When ordered Mg0.5CdZn0.5SO (space group Amm2) is calculated with PBE, the electron effective mass is 0.17 electron masses.
We ran revPBE+D3(BJ) on ordered GaTe0.5Se0.5 (space group P3m1) and found that its electron effective mass is 0.09 electron masses.
We ran r2SCAN+D3(BJ)-ATM on a sheet of NbMoReS6 (space group Cm) (3 layers) and found that its electron effective mass is 0.68 electron masses.
We ran PBEsol+D3 on a sheet of LiO4I (space group I41/a) (1 layer) and found that its electron effective mass is 1.12 electron masses.
When Rb2CdI2Cl2 (space group I4/mmm) is calculated with PBEsol, the electron effective mass is 0.42 electron masses.
When Mg2TiGeO6 (space group R3) is calculated with PBEsol, the electron effective mass is 1.36 electron masses.
We ran LDA on ordered KMg0.5Zn0.5F3 (space group Fm-3m) and found that its electron effective mass is 0.50 electron masses.
When Cs2NaAgF6 (space group I4/mmm) is calculated with PBE, the electron effective mass is 3.36 electron masses.
We ran WC on YScAl2N4 (space group Pmm2) and found that its electron effective mass is 0.36 electron masses.
When Sc2AlN3 (space group C2/m) is calculated with LAK, the electron effective mass is 0.37 electron masses.
We ran LDA on a sheet of ordered ZrSe1.5S1.5 (space group Pm) (1 layer thick) and found that its electron effective mass is 0.38 electron masses.
When HfSnSiGeO8 (space group I-4m2) is calculated with MS2, the electron effective mass is 0.33 electron masses.